DFT results

crystal & method & remark & closest Al(ads)–Ru(surf) contact [Å] & closest Cl(ads)–Ru(surf) contact [Å] & max. Al-Cl bond length (adsorbate) [Å] \\
\hline
AlCl2 adsorbed on Ru(0001) & rev-vdW-DF2 & some starts fell apart, so it may be short-lived & 2.54 & 2.49 & 2.29 \\